We ran DFT-r2SCAN on an O atom (bonded to 1 In, 1 Ga and 1 Zn; 3.79 Å from the defect) at an O vacancy with one H 3.4 Å away (charge -1; as H on metal; the missing O was bonded to 2 In, 1 Ga and 1 Zn; the metals nearest to the vacant site are In at 1.5 Å, In at 1.8 Å, In at 2.6 Å, In at 2.8 Å and Ga at 3.4 Å) in amorphous In-Ga-Zn oxide (In:Ga:Zn = 2:3:1) (remark: such values missed their lab check; a learned potential made the glass; metals trap two of the electrons, and in HSE06 such forms are almost never as stable as charge +1) and found that its nuclear quadrupole coupling constant C_Q of ¹⁷O is -4.77 MHz and its asymmetry parameter η of the electric field gradient tensor is 0.22.

When an O atom (neighbours Ga at 1.81 Å (which has 4 O), Ga at 1.85 Å (4 O), In at 2.18 Å (5 O); 3.27 Å from the defect) at an O vacancy holding one H (charge +1; as H on metal; the missing O was bonded to 1 In and 2 Ga; nearest metals Ga at 1.6 Å, In at 2.3 Å, Ga at 2.7 Å, Ga at 2.9 Å and Ga at 3.2 Å) in amorphous In-Ga oxide (In:Ga = 1:5) is calculated with DFT-r2SCAN (remark: such values missed their lab check; a learned potential made the glass; includes a lasting rearrangement of the glass), the nuclear quadrupole coupling constant C_Q of ¹⁷O is 6.04 MHz and the asymmetry parameter η of the electric field gradient tensor is 0.36.

We ran HSE06 on r2SCAN geometries on an O atom (bonded to 2 In and 1 Zn; 2.97 Å from the defect) at an O vacancy (charge 0; the missing O was bonded to 2 In and 1 Ga; nearest metals Ga at 1.4 Å, In at 2.0 Å, In at 2.0 Å, Ga at 3.1 Å and Zn at 3.1 Å) in amorphous InGaZnO4 of low density (4.75 g/cm³) (remark: such values missed their lab check; a learned potential made the glass) and found that its nuclear quadrupole coupling constant C_Q of ¹⁷O is 5.11 MHz.

We ran r2SCAN with semicore states on an O atom (bonded to 3 In at 2.04 to 2.07 Å) in amorphous In-Ga oxide (In:Ga = 1:1) (defect-free, quenched sample 5) (remark: such values missed their lab check; a learned potential made the glass) and found that its nuclear quadrupole coupling constant C_Q of ¹⁷O is 4.49 MHz.

When an O atom (bonded to 2 In and 1 Zn at 1.92 to 2.12 Å) in amorphous In-Ga-Zn-O (In:Ga:Zn = 3:2:1) (defect-free, quenched sample 3) is calculated with r2SCAN with semicore states (remark: such values missed their lab check; a learned potential made the glass), the nuclear quadrupole coupling constant C_Q of ¹⁷O is 3.40 MHz.

We ran HSE06 on r2SCAN geometries on an O atom (bonded to 1 In and 2 Ga; 3.63 Å from the defect) at an O vacancy (charge 0; the missing O was bonded to 1 In and 2 Ga; nearest metals Ga at 1.5 Å, In at 1.5 Å, Ga at 2.5 Å, Ga at 3.3 Å and In at 3.4 Å) in amorphous In-Ga-O with In:Ga = 1:2 (remark: such values missed their lab check; a learned potential made the glass) and found that its nuclear quadrupole coupling constant C_Q of ¹⁷O is 5.54 MHz.

When an O atom (bonded to 2 In and 2 Zn at 1.94 to 2.20 Å) in amorphous In-Ga-Zn oxide (In:Ga:Zn = 1:1:4) (defect-free, quenched sample 5) is calculated with LAK on r2SCAN geometries (remark: such values missed their lab check; a learned potential made the glass), the nuclear quadrupole coupling constant C_Q of ¹⁷O is 3.09 MHz.

When an O atom (bonded to 4 In at 2.13 to 2.42 Å) in amorphous In-Zn oxide (In:Zn = 2:1) (defect-free, quenched sample 8) is calculated with LAK on r2SCAN geometries (remark: such values missed their lab check; a learned potential made the glass), the nuclear quadrupole coupling constant C_Q of ¹⁷O is 1.75 MHz.

We ran LAK on r2SCAN geometries on an O atom (bonded to 2 In and 1 Zn; to 3 In and 1 Zn without the defect; 1.78 Å from the defect) at interstitial H (charge +1; as a hydroxyl; nearest metals Zn at 2.5 Å, In at 2.7 Å, Zn at 2.7 Å, In at 2.8 Å and In at 3.5 Å) in amorphous In-Ga-Zn-O (In:Ga:Zn = 2:1:2) (remark: such values missed their lab check; a learned potential made the glass; includes a lasting rearrangement of the glass) and found that its nuclear quadrupole coupling constant C_Q of ¹⁷O is -3.12 MHz.

When an O atom (bonded to 3 In; 3.49 Å from the defect) at an O vacancy (charge 0; the missing O was bonded to 2 In and 1 Ga; nearest metals In at 1.9 Å, In at 2.1 Å, Ga at 2.2 Å, In at 3.6 Å and In at 3.6 Å) in amorphous In-Ga oxide (In:Ga = 2:1) is calculated with DFT-r2SCAN (remark: such values missed their lab check; a learned potential made the glass; it may ionize in a larger cell), the nuclear quadrupole coupling constant C_Q of ¹⁷O is 5.94 MHz and the asymmetry parameter η of the electric field gradient tensor is 0.34.

We ran LAK on r2SCAN geometries on an O atom (bonded to 2 Ga and 1 Zn at 1.88 to 1.93 Å) in amorphous Ga-Zn oxide (Ga:Zn = 2:1) (defect-free, quenched sample 7) (remark: such values missed their lab check; a learned potential made the glass) and found that its nuclear quadrupole coupling constant C_Q of ¹⁷O is 5.27 MHz.

We ran DFT-r2SCAN on an O atom (bonded to 2 In and 2 Zn; 3.92 Å from the defect) at interstitial H (charge -1; as H on metal; nearest metals Zn at 1.7 Å, In at 1.9 Å, Zn at 2.6 Å, In at 3.2 Å and In at 3.3 Å) in amorphous In-Ga-Zn oxide (In:Ga:Zn = 5:1:3) (remark: such values missed their lab check; a learned potential made the glass; usually not the lowest form at this charge; includes a lasting rearrangement of the glass) and found that its nuclear quadrupole coupling constant C_Q of ¹⁷O is -2.14 MHz and its asymmetry parameter η of the electric field gradient tensor is 0.78.

When an O atom (bonded to 1 In and 3 Zn; 2.76 Å from the defect) at interstitial H (charge -1; as a hydroxyl; nearest metals Ga at 2.5 Å, Zn at 2.5 Å, In at 3.0 Å, In at 3.0 Å and Ga at 3.0 Å) in amorphous In-Ga-Zn-O (In:Ga:Zn = 1:3:6) is calculated with DFT-r2SCAN (remark: such values missed their lab check; a learned potential made the glass; it may ionize in a larger cell; metals trap two of the electrons, and in HSE06 such forms are almost never as stable as charge +1), the nuclear quadrupole coupling constant C_Q of ¹⁷O is -2.23 MHz and the asymmetry parameter η of the electric field gradient tensor is 0.41.

We ran DFT-r2SCAN on an O atom (bonded to 1 In, 1 Ga and 2 Zn; 3.23 Å from the defect) at an O vacancy holding one H (charge -1; as H on metal; the missing O was bonded to 1 In and 2 Zn; nearest metals Zn at 1.7 Å, Zn at 1.9 Å, In at 2.3 Å, Ga at 3.3 Å and Ga at 3.7 Å) in amorphous In-Ga-Zn-O (In:Ga:Zn = 1:2:1) (remark: such values missed their lab check; a learned potential made the glass; metals trap two of the electrons, and in HSE06 such forms are almost never as stable as charge +1) and found that its nuclear quadrupole coupling constant C_Q of ¹⁷O is -0.85 MHz and its asymmetry parameter η of the electric field gradient tensor is 0.55.

When an O atom (bonded to 4 In; 3.02 Å from the defect) at an O vacancy with one H 2.6 Å away (charge -1; as H on metal; the missing O was bonded to 4 In; the metals nearest to the vacant site are In at 1.8 Å, In at 2.1 Å, In at 2.3 Å, In at 3.0 Å and In at 3.9 Å) in amorphous In2O3 is calculated with LAK on r2SCAN geometries (remark: such values missed their lab check; a learned potential made the glass; it may ionize in a larger cell; metals trap two of the electrons, and in HSE06 such forms are almost never as stable as charge +1), the nuclear quadrupole coupling constant C_Q of ¹⁷O is 5.09 MHz.

We ran DFT-r2SCAN on an O atom (bonded to 3 Ga; 3.03 Å from the defect) at an O vacancy (charge 0; the missing O was bonded to 3 Ga; nearest metals Ga at 1.4 Å, Ga at 1.6 Å, Ga at 2.6 Å, Ga at 3.3 Å and Ga at 3.3 Å) in amorphous Ga-Zn-O with Ga:Zn = 5:1 (remark: such values missed their lab check; a learned potential made the glass; includes a lasting rearrangement of the glass) and found that its nuclear quadrupole coupling constant C_Q of ¹⁷O is 2.82 MHz and its asymmetry parameter η of the electric field gradient tensor is 0.82.